First-principles data

Q: What does RPBE give for PdNi2Si6 (I4/mmm) (under 4.5 GPa)?
A: The average DOS within approximately ±0.2 eV of the Fermi level is 0.303 states/eV per atom.

Task: estimate the SevenNet-l3i5 (machine-learned potential) result for AgHF2 (R-3m).
Answer: c44 4.31 GPa

Q: What does PBEsol give for In2GaP2Sb (P3m1) (using the In2GaAs2Sb cell parameters)?
A: The ⟨d_NN⟩ is 2.563 Å and the mean distance d_avg of the 4 nearest atoms from the P site is 2.575 Å.

Task: estimate the PBEsol result for NbW2Mo (Pm).
Answer: average DOS within approximately ±0.2 eV of the Fermi level 0.426 states/eV per atom and average electron speed at the Fermi level 7.518 10⁵ m/s

Task: estimate the GFN1-xTB (tight binding) result for CoNi3Si8 (Pmmm) (+1.2% uniaxial deformation along [001]).
Answer: atomic volume 14.6 A^3/atom

Q: What does r2SCAN+rVV10 give for W4As3Te2Br3 (Pm) (remark: doubtful: it includes the strain energy of another functional's geometry)?
A: The formation energy per atom is 0.00 eV atom⁻¹.

Q: What does PBE+D3(BJ) give for SiSe2 (Ibam) (+1.5% biaxial strain in the (100) plane)?
A: The strain energy is 1.954 meV per atom and the average of the two in-plane principal stresses (tension taken as positive) is 0.824 GPa.

Task: estimate the PBE result for Hf3C2 (R3m).
Answer: atomic volume 15.1 A^3/atom

Q: What does PBEsol give for Ga3Al2As5 (Imm2)?
A: The theoretical lowest direct bandgap is 0.952 eV.
Experimentally, Al0.40Ga0.60As (alloy, F-43m) has a band gap of 1.92 eV (film, 296 K, band-edge photoluminescence peak energy, composition by AES).

Task: estimate the r2SCAN+D4 result for chalcopyrite MgSiN2 (I-42d) ((001) in-plane biaxial strain of -1.2%).
Answer: strain energy 1.834 meV per atom and average of the two in-plane principal stresses (tension taken as positive) -2.276 GPa

Task: estimate the SevenNet-l3i5 (machine-learned potential) result for spinel ZnIn2O4 (Fd-3m).
Answer: formation energy per atom -1.52 eV atom⁻¹

Task: estimate the PBE+D3 result for Cd2SSe (R3m).
Answer: theoretical lowest direct bandgap 0.652 eV

Q: What does r2SCAN give for Ta2WOs (Fm-3m)?
A: The theoretical band-gap energy is 0.00 eV.

Task: estimate the rev-vdW-DF2 result for AlB5P6 (Amm2) (under 3 GPa).
Answer: atomic volume 15.6 A^3/atom

Task: estimate the r2SCAN result for an isolated sheet of MoZrTaSe6.
Answer: average DOS within approximately ±0.2 eV of the Fermi level 0.438 states/eV per atom and highest spin moment of any atom 1.715 μ_B

Task: estimate the Stillinger-Weber (force field) result for Zn4S3Se (P3m1) ((11-20) in-plane biaxial strain of +0.5%).
Answer: atomic volume 20.7 A^3/atom